DFT results

| Formula | Symmetry | System | Method | Remark | Theoretical band-gap energy [eV] |
|---|---|---|---|---|---|
| tungsten titanium tin sulfide (WTiSn2S8) | C2/m | - | WC | - | 0.00 |
| O | P42/mnm | - | HSE06+D3 | doubtful: two programs disagree under rVV10 | 4.07 |
| Ba2Pd2Ag | C2/c | on the lattice of Sr2Pd2Ag | HSE06 | - | 0.00 |
| intermetallic Y10CdAg | I4/mmm | - | PBEsol | - | 0.00 |